Simulation summary

Q: What does DFT-HSE06 give for zirconium replacing gallium (Zr$_{Ga}$) in cubic ordered Ga$_{0.75}$Al$_{0.25}$P (space group P$\bar{4}$3m) (ordered phase of the alloy) (remark: a charge may not be stable; this method missed its lab check)?
A: The lowest charge state that is stable is -1 e.

Task: estimate the TASK result for interstitial H near the HfO$_2$/Ga-terminated GaAs(001) interface (0.7 Å into the amorphous HfO2 from interface 2, the lower cation-terminated (001) face of GaAs against HfO2, bonded to 1 O at charge +1, bonded to 1 O at charge -1) (remark: one site in one model; a metastable level in HSE06; the H stays a proton, with its electrons on the stack's own atoms; the same calculation in HSE06 missed its lab check).
Answer: trap energy E$_T$ − E$_V$ for the 0/-1 transition, with respect to the GaAs valence band 0.93 eV

Task: estimate the r2SCAN+rVV10 result for the removal of one surface atom as GeH2Cl(g) on originally adsorbate-free Ge(100) with buckled dimer rows in p(2×2) order, with 6.3 HCl nm⁻² added by adsorption (surface unit cell of 1.28 nm²) (remark: not checked against measurements; a rebuilt layer, which a real surface needn't reach; an upper bound).
Answer: lowest-energy removal cost among the sites examined, any ligands taken off the surface 2.75 eV

Q: What does ωB97M-V/SMD//B3LYP-D4 give for aqueous-phase silicon–nitrogen bond hydrolysis assisted by HF in silicon nitride modeled as the Si(OH)$_3$-NHSiH$_3$ cluster (3 additional explicit H₂O, etchant at 1 mol L⁻¹, associative reaction path) (remark: this method missed its lab check; the change with temperature is unreliable; another of the molecules may react from a side branch more easily; ωB97M-V's Si-N barriers are far below those from measured etch rates)?
A: The Gibbs energy of activation at 80 °C taken as the largest increase from the reactants or any preceding minimum is 61.1 kJ/mol.

Q: What does DFT-r2SCAN give for P42/nmc-phase ZrO$_2$ with 3.12% Mg cation substitution, charge-compensated by vacancies on 1.56% of O sites, plus uncompensated vacancies on another 3.12% of O sites (relaxed lattice parameters and positions (zero stress), one Zr$_{31}$MgO$_{61}$ SQS, no configurational averaging) (remark: the same calculation in r2SCAN+rVV10 missed its lab check)?
A: The direction-averaged clamped-strain static permittivity is 55.0, the minimum principal static dielectric constant (clamped, constant strain) is 19.9, the intermediate principal static dielectric constant (strain-clamped) is 70.4 and the highest principal static k value at fixed strain is 74.8.

Task: estimate the DFT-r2SCAN result for an O atom (bonded to 2 In and 2 Zn; 3.83 Å from the defect) at interstitial H (charge -1; as a hydroxyl; nearest metals Zn at 2.4 Å, Ga at 2.4 Å, Zn at 2.4 Å, Zn at 2.7 Å and Ga at 3.1 Å) in amorphous In-Ga-Zn-O (In:Ga:Zn = 2:1:3) (remark: not checked against measurements; a learned potential made the glass; it may ionize in a larger cell; metals trap two of the electrons, and in HSE06 such forms are almost never as stable as charge +1; without the cell's charged background, about 0.2 eV higher per unit of positive charge; with the core hole its sign may differ).
Answer: O 1s BE shift (initial state only) vs. mean O BE of the defect-free film -0.35 eV and change in the atom's initial-state O 1s binding energy on introducing the defect -0.10 eV

Q: What does r2SCAN+rVV10 give for Se-for-anion substituted P42/nmc Hf$_{0.5}$Zr$_{0.5}$O$_2$, 1.56% of the anion sites (relaxed lattice parameters and positions (zero stress), one Hf$_{16}$Zr$_{16}$O$_{63}$Se SQS, no configurational averaging) (remark: the tetragonal cell is distorted, and is tetragonal only on average)?
A: The volume/cation is 34.19 Å³.

Task: estimate the DFT-PBEsol result for Ni/Si(100)-p(2×2) (single adatom, clean surface with buckled dimers) (remark: the same calculation in r2SCAN+rVV10 missed its lab check on metal adatoms; the adatom is metastable, as it's lower once it enters or rearranges the surface; it lies within the top layers, so is no ordinary adatom).
Answer: atomic adsorption energy with respect to the isolated atom (negative means binding) -5.041 eV

Task: estimate the DFT-HSE06 result for antimony replacing nitrogen (Sb$_{N}$) in w-aluminum nitride (charge +2, spin 1, about Cs symmetry, nucleus: N with 4 Al at 1.87 to 1.90 Å, 3.04 Å from the atom with the most spin).
Answer: p-orbital spin population in the atom's PAW sphere 0.046 electrons

Q: What does r2SCAN+rVV10 with PBEsol's Born charges and ε∞ give for anatase TiO2 with 2 La for Ti and 1 W for Ti in 16 formula units (lowest arrangement found, stress-free, space group P1, the ideal anatase cell's axes a ≤ b, single domain at 0 K and fixed strain) (remark: this method missed its lab check; the cell is polar, so this may be a frozen ferroelectric's response)?
A: The large-signal ε$_r$ (E ∥ b, ±1 MV/cm) is 52.5, the induced polarization along b at 1 MV/cm (stiffer sense) is 4.44 μC/cm2, the stored energy density ∫E dP from 0 to 1 MV/cm along b, on the stiffer side of the P–E curve is 2.19 J/cm³, the induced polarisation along the b axis at 1 MV/cm (softer polarity) is 4.68 μC/cm2 and the b-axis energy storage density (ESD) at 1 MV/cm in the softer sense is 2.33 J/cm³.

Task: estimate the B3LYP-D4/C-PCM result for the second intermediate in the aqueous cleavage of the Si-O bond of Si(NH2)3-OSiH3 (a cluster model of silicon oxynitride) by water (helped by NH3) (3 further explicit waters, etchant at 1 mol/L, associative path; at this point: adduct).
Answer: Si–O_LG distance (LG: leaving group) 1.732 Å

Task: estimate the RPBE//rev-vdW-DF2 result for the reaction Rh(Cp)* → Rh(cyclo[CCHCHCHCH])* + H* on Al/Rh-terminated RhAl(110) precovered with 2.0 Al(CH3) per nm² (1.01 nm² surface supercell).
Answer: activation energy from the adsorbed reactant 1.33 eV and transition-state energy relative to that on the clean surface, both referenced to the gas phase -0.96 eV

Task: estimate the r2SCAN + T-matrix result for Cu on Sn's site in rutile SnO2 (space group P42/mnm) (charge -1, 2 unpaired electrons) (remark: not checked against measurements; the defect's scattering is probably a little low; a charged defect's resonance can depend on the cell's size; leaves out scattering by the defect's spin or reorientation).
Answer: lowest-lying phonon scattering resonance frequency, phase-shift derived, sharp or broad 4.5 THz

Q: What does RPBE//rev-vdW-DF2 give for the reaction Ru(CH3)Cp(CO)2* → Ru(CH3)(CO)2* + (Cp)* on Ru(0001) precovered with 1.9 (Cp) per nm² (1.59 nm² surface supercell) (remark: only an estimate, as no saddle converged)?
A: The E$_{TS}$ relative to the gas-phase reactant is 1.19 eV.

Q: What does r2SCAN-D4/SMD//B3LYP-D4 with no outer waters give for the aqueous conversion of [Mn(C3H4N2)2(H2O)5]²⁺ (pentagonal bipyramidal, sextet, ligand bound by 2 ring N, protonated at ring N ×2) to [Mn(C3H4N2)2(H2O)3]²⁺ (trigonal bipyramidal, sextet, ligand bound by 2 ring N, protonated at ring N ×2) (balanced by liquid water; ligand, in any protonation state: pyrazole) (remark: not checked against measurements)?
A: The ΔG⦵ at 25 °C is -5.0 kJ/mol.

Q: What does r2SCAN+rVV10 give for the band of the antisymmetric deformation of CH3 bonded to Mg and Si (mixed with the antisymmetric deformation of CH3 bonded to N; antisymmetric deformation of CH3 bonded to Si; 3 modes per cell) at the reacting site after the step SiMe3(NMe2) → SiMe3* + NMe2* on bare (100) facet of MgO (1.4 nm² supercell) (remark: such values missed their lab check in r2SCAN+rVV10; the product may have lower forms)?
A: The harmonic wavenumber of the lowest mode in the band is 1446 cm⁻¹ and the position of the band's highest-lying mode in the harmonic approximation is 1457 cm⁻¹.

Task: estimate the RPBE result for Ti hopping along the Rh/TiN coincidence interface (Rh(111) ∥ TiN(111), N-terminated) (16:13 coincidence cell, rotation angle 13.9°, TiN strained by -0.4% and -0.4%) (remark: the same calculation in r2SCAN missed its lab check; an idealized interface).
Answer: migration barrier of the Ti_Rh–V_Rh complex in the [$\bar{1}$01] direction 1.79 eV and migration barrier of the Ti_Rh–V_Rh complex in the [1$\bar{2}$1] direction 1.79 eV

Q: What does r2SCAN on r2SCAN+rVV10 geometries give for 2H-WSe2 (P63/mmc) with F on 2.08% of the Se sites (6.7×10²⁰ cm⁻³) (bulk layered crystal, periodic array of neutral dopants, at the undoped r2SCAN+rVV10 lattice, site symmetry m, no spin-orbit coupling) (remark: not checked against measurements; another form is close in energy, and other methods may prefer it)?
A: The doped-to-undoped conduction band velocity ratio at the filling level for one electron per dopant, corrected for supercell band folding is 0.89, the conduction-band unfolding weight at the nominal Fermi energy for one electron per impurity is 82 %, the proportion of conduction-band wavefunction weight on F sites at E$_F$ assuming one electron per dopant is 1.0 % and the contribution of the replaced host atom to the conduction band before doping, at the Fermi level for one electron per dopant is 0.5 %.

Task: estimate the PBEsol on HSE06 geometries result for nickel replacing silicon (Ni$_{Si}$) in sinoite (disilicon dinitride oxide) (charge 0, spin 2, about C1 symmetry, nucleus: Si with 1 O at 1.61 Å and 3 N at 1.71 to 1.76 Å, 3.1 Å from the atom with the most spin) (remark: the isotropic part lacks core polarization).
Answer: ²⁹Si isotropic hyperfine coupling constant 4.43 MHz and axial spin-dipolar term b of the ²⁹Si A-tensor (A∥ = a$_{iso}$ + 2b) -0.38 MHz

Q: What does PBEsol on HSE06 geometries give for the oxygen–yttrium complex (O$_{i}$–Y$_{Al}$) in alpha-alumina (space group R$\bar{3}$c) (charge +2, spin 1, about C1 symmetry, nucleus: Y with 8 O at 2.07 to 2.96 Å, part of the defect, 4.21 Å from the atom with the most spin) (remark: the isotropic part lacks core polarization)?
A: The ⁸⁹Y Fermi contact coupling a$_{iso}$ is -3.07 MHz and the ⁸⁹Y dipolar hyperfine coupling constant T (A∥ = A$_{iso}$ + 2T) is -1.54 MHz.

Task: estimate the r2SCAN+rVV10 result for the band of the antisymmetric Hf-O stretch of OH bonded to two Hf (3 modes per cell) at the reacting site after the step O-H* + HfCl4 → O-HfCl3* + HCl on hydroxylated monoclinic HfO2(001), with 7.6 bridging OH per nm² (1.1 nm² cell) (remark: not checked against measurements; the product may have lower forms; less sure, as it couples to atoms that were held).
Answer: absolute IR intensity A per cell (E-field perpendicular to the surface) 13 km/mol

Task: estimate the HSE06 ΔSCF on r2SCAN+rVV10 geometries result for a Hf atom (in Cl3Hf; bonded to 3 Cl, and to 3 O of the surface) of reacted HfCl4 (split into Cl3Hf (on O and Y) and Cl (on Y)) on hydroxyl-terminated bixbyite Y$_2$O$_3$(111) with 3.1 bridging OH groups per square nanometer (adsorption density 0.52 nm⁻²) (remark: its lab check passed, but had no case like this; its calibration, in a metal, may not carry over; other products may be lower; less sure for a transition metal in a compound).
Answer: Hf 4f7/2 binding energy (referenced to the vacuum level of the adsorbate-free surface, calibrated to one measured line) 20.22 eV

Task: estimate the DFT-HSE06 result for nickel replacing lanthanum (Ni$_{La}$) in A-lanthanum oxide (overall spin moment 4 μB when the defect charge is +1, 3 μB when it is 0) (remark: the same atoms are lower as another defect; such values missed their lab check).
Answer: effective phonon frequency ħΩ for charge state +1 in the +1/0 configuration coordinate diagram 21 meV, Franck–Condon relaxation energy in charge state 0 after a vertical transition from charge state +1 1.16 eV, Huang-Rhys parameter for charge state 0, from the relaxed geometry of charge state +1 40, effective phonon frequency ħΩ for charge state 0 in the +1/0 configuration coordinate diagram 24 meV and full width at half maximum of the emission band at 0 K for electron capture at charge +1 0.47 eV

Q: What does optB86b-vdW give for a bilayer of WSiGeN4 (N-Si-N-W-N-Ge-N from the bottom) on WSi2N4 in AbBcBbA CaAbAaC stacking (stacking sequence read from the bottom up, capital letters denote anions, lattice-matched by strain) (remark: not checked against measurements)?
A: The relative energy with respect to AbBcBbA BcCaCcB stacking is 0.04 meV per unit cell, the spacing of the atomic planes bounding the van der Waals gap is 2.990 Å, the electrostatic potential jump from the vacuum below to the vacuum above is -695.0 mV, the rigid-layer shear mode frequency is 14.8 cm⁻¹ and the wavenumber of the rigid-layer breathing mode is 26.6 cm⁻¹.